Computed values

| Crystal | Symmetry | Method | Drude plasma energy ħΩ_p [eV] | rms Fermi velocity ⟨v_F²⟩^(1/2) [×10⁵ m/s] | Product of resistivity and mean free path [×10⁻¹⁶ Ω m²] | ωp,min [eV] | ħω_p (max) [eV] | ρλ product along the best axis [×10⁻¹⁶ Ω m²] |
|---|---|---|---|---|---|---|---|---|
| ScPtAl2 | Cmcm | DFT-r2SCAN | 4.09 | 5.48 | 17.5 | 3.09 | 5.02 | 12.1 |